First-principles data

Q: What does r²SCAN shifted to the HSE06 gap + SOC give for Cl3Rb2Tl (space group Immm, no. 71)?
A: The direct optical absorption onset E_onset at 1 μm⁻¹ is 4.50 eV, the computed absorption onset relative to the band gap is 0.08 eV, the direct optical absorption onset E_onset at 10 μm⁻¹ is 4.52 eV, the direct-transition absorption coefficient α(589 nm) is 0.00 per μm and the theoretical maximum power conversion efficiency of a 0.5 μm thick solar cell from direct absorption is 0.0 %.

Task: estimate the r²SCAN+rVV10 shifted to the HSE06 gap result for C30H32N2 (space group P-1, no. 2).
Answer: direct optical absorption onset E_onset at 1 μm⁻¹ 4.80 eV, computed absorption onset relative to the band gap 0.06 eV, direct optical absorption onset E_onset at 10 μm⁻¹ 5.42 eV, direct-transition absorption coefficient α(589 nm) 0.00 per μm and theoretical maximum power conversion efficiency of a 0.5 μm thick solar cell from direct absorption 0.0 %

Q: What does r²SCAN shifted to the HSE06 gap give for K3PaO4 (space group Cmmm)?
A: The direct optical absorption onset E_onset at 1 μm⁻¹ is 5.24 eV, the computed absorption onset relative to the band gap is 0.45 eV, the direct optical absorption onset E_onset at 10 μm⁻¹ is 5.79 eV, the direct-transition absorption coefficient α(589 nm) is 0.00 per μm and the theoretical maximum power conversion efficiency of a 0.5 μm thick solar cell from direct absorption is 0.0 %.

Q: What does r²SCAN shifted to the HSE06 gap give for LiMgF3 (space group R3c)?
A: The direct optical absorption onset E_onset at 1 μm⁻¹ is 10.15 eV, the computed absorption onset relative to the band gap is 0.03 eV, the direct optical absorption onset E_onset at 10 μm⁻¹ is 10.51 eV, the direct-transition absorption coefficient α(589 nm) is 0.00 per μm and the theoretical maximum power conversion efficiency of a 0.5 μm thick solar cell from direct absorption is 0.0 %.

Q: What does r²SCAN+U+rVV10 shifted to the HSE06 gap give for Br8CrK3Na3 (space group C2/m, no. 12)?
A: The direct optical absorption onset E_onset at 1 μm⁻¹ is 3.00 eV, the computed absorption onset relative to the band gap is 0.08 eV, the direct optical absorption onset E_onset at 10 μm⁻¹ is 6.48 eV, the direct-transition absorption coefficient α(589 nm) is 0.00 per μm and the theoretical maximum power conversion efficiency of a 0.5 μm thick solar cell from direct absorption is 1.6 %.

Task: estimate the r²SCAN+U shifted to the HSE06 gap result for Nb2NiO6 (space group P1, no. 1).
Answer: direct optical absorption onset E_onset at 1 μm⁻¹ 3.74 eV, computed absorption onset relative to the band gap 0.52 eV, direct optical absorption onset E_onset at 10 μm⁻¹ 4.13 eV, direct-transition absorption coefficient α(589 nm) 0.00 per μm and theoretical maximum power conversion efficiency of a 0.5 μm thick solar cell from direct absorption 0.5 %

Q: What does r²SCAN+U+rVV10 shifted to the HSE06 gap give for CsKMnI4 (space group P21/m)?
A: The direct optical absorption onset E_onset at 1 μm⁻¹ is 4.53 eV, the computed absorption onset relative to the band gap is 0.06 eV, the direct optical absorption onset E_onset at 10 μm⁻¹ is 4.97 eV, the direct-transition absorption coefficient α(589 nm) is 0.00 per μm and the theoretical maximum power conversion efficiency of a 0.5 μm thick solar cell from direct absorption is 0.0 %.

Q: What does r²SCAN shifted to the HSE06 gap give for ClCrO3Rb (space group P21/c, no. 14)?
A: The direct optical absorption onset E_onset at 1 μm⁻¹ is 4.40 eV, the computed absorption onset relative to the band gap is 0.01 eV, the direct optical absorption onset E_onset at 10 μm⁻¹ is 4.48 eV, the direct-transition absorption coefficient α(589 nm) is 0.00 per μm and the theoretical maximum power conversion efficiency of a 0.5 μm thick solar cell from direct absorption is 0.0 %.

Task: estimate the r²SCAN shifted to the HSE06 gap result for Cr2InO8Rb (space group C2/m, no. 12).
Answer: direct optical absorption onset E_onset at 1 μm⁻¹ 4.09 eV, computed absorption onset relative to the band gap 0.16 eV, direct optical absorption onset E_onset at 10 μm⁻¹ 4.13 eV, direct-transition absorption coefficient α(589 nm) 0.00 per μm and theoretical maximum power conversion efficiency of a 0.5 μm thick solar cell from direct absorption 0.0 %

Q: What does r²SCAN+U shifted to the HSE06 gap give for F7KVZr (space group Pnna, no. 52)?
A: The direct optical absorption onset E_onset at 1 μm⁻¹ is 3.44 eV, the computed absorption onset relative to the band gap is 0.01 eV, the direct optical absorption onset E_onset at 10 μm⁻¹ is 3.50 eV, the direct-transition absorption coefficient α(589 nm) is 0.00 per μm and the theoretical maximum power conversion efficiency of a 0.5 μm thick solar cell from direct absorption is 1.4 %.

Task: estimate the r²SCAN shifted to the HSE06 gap result for ClH2NdS2 (space group P21/m, no. 11) (remark: 4f levels left out).
Answer: direct optical absorption onset E_onset at 1 μm⁻¹ 4.35 eV, computed absorption onset relative to the band gap 0.76 eV, direct optical absorption onset E_onset at 10 μm⁻¹ 4.94 eV, direct-transition absorption coefficient α(589 nm) 0.00 per μm and theoretical maximum power conversion efficiency of a 0.5 μm thick solar cell from direct absorption 0.0 %

Q: What does r²SCAN shifted to the HSE06 gap give for Cd3I2O12Pb2Se4 (space group P2/c, no. 13)?
A: The direct optical absorption onset E_onset at 1 μm⁻¹ is 4.11 eV, the computed absorption onset relative to the band gap is 0.14 eV, the direct optical absorption onset E_onset at 10 μm⁻¹ is 4.60 eV, the direct-transition absorption coefficient α(589 nm) is 0.00 per μm and the theoretical maximum power conversion efficiency of a 0.5 μm thick solar cell from direct absorption is 0.0 %.

Task: estimate the r²SCAN shifted to the HSE06 gap result for Ba2ZnGe2O7 (space group P-421m).
Answer: direct optical absorption onset E_onset at 1 μm⁻¹ 5.19 eV, computed absorption onset relative to the band gap 0.15 eV, direct optical absorption onset E_onset at 10 μm⁻¹ 6.05 eV, direct-transition absorption coefficient α(589 nm) 0.00 per μm and theoretical maximum power conversion efficiency of a 0.5 μm thick solar cell from direct absorption 0.0 %

Q: What does r²SCAN shifted to the HSE06 gap give for AcCsO3Zn (space group P21/m, no. 11)?
A: The direct optical absorption onset E_onset at 1 μm⁻¹ is 3.95 eV, the computed absorption onset relative to the band gap is 0.39 eV, the direct optical absorption onset E_onset at 10 μm⁻¹ is 4.81 eV, the direct-transition absorption coefficient α(589 nm) is 0.00 per μm and the theoretical maximum power conversion efficiency of a 0.5 μm thick solar cell from direct absorption is 0.1 %.

Q: What does r²SCAN+rVV10 shifted to the HSE06 gap give for BeBr4RbTl (space group P21/m, no. 11)?
A: The direct optical absorption onset E_onset at 1 μm⁻¹ is 5.26 eV, the computed absorption onset relative to the band gap is 0.16 eV, the direct optical absorption onset E_onset at 10 μm⁻¹ is 5.38 eV, the direct-transition absorption coefficient α(589 nm) is 0.00 per μm and the theoretical maximum power conversion efficiency of a 0.5 μm thick solar cell from direct absorption is 0.0 %.

Q: What does r²SCAN+rVV10 shifted to the HSE06 gap give for C12H8Br2S (space group Pc, no. 7)?
A: The direct optical absorption onset E_onset at 1 μm⁻¹ is 3.10 eV, the computed absorption onset relative to the band gap is 0.02 eV, the direct optical absorption onset E_onset at 10 μm⁻¹ is 3.12 eV, the direct-transition absorption coefficient α(589 nm) is 0.00 per μm and the theoretical maximum power conversion efficiency of a 0.5 μm thick solar cell from direct absorption is 3.5 %.

Q: What does r²SCAN+U shifted to the HSE06 gap give for CaCo2O8P2 (space group C2/c, no. 15)?
A: The direct optical absorption onset E_onset at 1 μm⁻¹ is 5.19 eV, the computed absorption onset relative to the band gap is 0.76 eV, the direct optical absorption onset E_onset at 10 μm⁻¹ is 6.10 eV, the direct-transition absorption coefficient α(589 nm) is 0.00 per μm and the theoretical maximum power conversion efficiency of a 0.5 μm thick solar cell from direct absorption is 0.0 %.

Task: estimate the r²SCAN+rVV10 shifted to the HSE06 gap result for C17H11ClO2 (space group P21, no. 4).
Answer: direct optical absorption onset E_onset at 1 μm⁻¹ 3.18 eV, computed absorption onset relative to the band gap 0.07 eV, direct optical absorption onset E_onset at 10 μm⁻¹ 3.63 eV, direct-transition absorption coefficient α(589 nm) 0.00 per μm and theoretical maximum power conversion efficiency of a 0.5 μm thick solar cell from direct absorption 2.5 %

Task: estimate the r²SCAN shifted to the HSE06 gap result for FO2V (space group P1, no. 1).
Answer: direct optical absorption onset E_onset at 1 μm⁻¹ 3.26 eV, computed absorption onset relative to the band gap 0.10 eV, direct optical absorption onset E_onset at 10 μm⁻¹ 3.70 eV, direct-transition absorption coefficient α(589 nm) 0.00 per μm and theoretical maximum power conversion efficiency of a 0.5 μm thick solar cell from direct absorption 2.4 %

Task: estimate the r²SCAN shifted to the HSE06 gap result for AgF6HfRb (space group P-31c, no. 163).
Answer: direct optical absorption onset E_onset at 1 μm⁻¹ 7.64 eV, computed absorption onset relative to the band gap 2.27 eV, direct optical absorption onset E_onset at 10 μm⁻¹ 7.67 eV, direct-transition absorption coefficient α(589 nm) 0.00 per μm and theoretical maximum power conversion efficiency of a 0.5 μm thick solar cell from direct absorption 0.0 %

Task: estimate the r²SCAN shifted to the HSE06 gap result for AsCdFMgO4 (space group C2/c, no. 15).
Answer: direct optical absorption onset E_onset at 1 μm⁻¹ 5.06 eV, computed absorption onset relative to the band gap 0.62 eV, direct optical absorption onset E_onset at 10 μm⁻¹ 5.56 eV, direct-transition absorption coefficient α(589 nm) 0.00 per μm and theoretical maximum power conversion efficiency of a 0.5 μm thick solar cell from direct absorption 0.0 %

Q: What does r²SCAN+rVV10 shifted to the HSE06 gap give for Cl2Cu2FrI (space group P21/m, no. 11)?
A: The direct optical absorption onset E_onset at 1 μm⁻¹ is 3.81 eV, the computed absorption onset relative to the band gap is 0.38 eV, the direct optical absorption onset E_onset at 10 μm⁻¹ is 4.64 eV, the direct-transition absorption coefficient α(589 nm) is 0.00 per μm and the theoretical maximum power conversion efficiency of a 0.5 μm thick solar cell from direct absorption is 0.7 %.

Task: estimate the r²SCAN+rVV10 shifted to the HSE06 gap result for C12H17NO3 (space group P-1, no. 2).
Answer: direct optical absorption onset E_onset at 1 μm⁻¹ 4.90 eV, computed absorption onset relative to the band gap 0.02 eV, direct optical absorption onset E_onset at 10 μm⁻¹ 4.93 eV, direct-transition absorption coefficient α(589 nm) 0.00 per μm and theoretical maximum power conversion efficiency of a 0.5 μm thick solar cell from direct absorption 0.0 %

Task: estimate the r²SCAN+rVV10 shifted to the HSE06 gap result for Cl6In2K3Tl (space group C2/m, no. 12).
Answer: direct optical absorption onset E_onset at 1 μm⁻¹ 4.06 eV, computed absorption onset relative to the band gap 0.15 eV, direct optical absorption onset E_onset at 10 μm⁻¹ 4.29 eV, direct-transition absorption coefficient α(589 nm) 0.00 per μm and theoretical maximum power conversion efficiency of a 0.5 μm thick solar cell from direct absorption 0.0 %